Crystal	Symmetry	Theory	In3GaS6–In3GaSe6 mixing energy (R3 endmembers as reference) [meV per atom]
ordered In1.5Ga0.5Se2.5S0.5	P1	PBE	3.196